Computed values

clean α-Al2O3(0001) surface, surface O atom (bonded to 3 Al, and to Hf of the adsorbate; 0.2 Å below the adsorbate-free surface's top heavy atom; one of 2 alike) beside the adsorbed product of the step HfCl3* → HfCl2* + Cl* (earlier: HfCl4 dissociates at its bond to Cl), coverage 0.73 per nm² / r2SCAN+rVV10 (remark: the product may have lower forms) / minimum bond distance r_min(O–Al): 1.85 Å / O-Al bond length (max): 1.96 Å / d(O–Hf_ads): 2.07 Å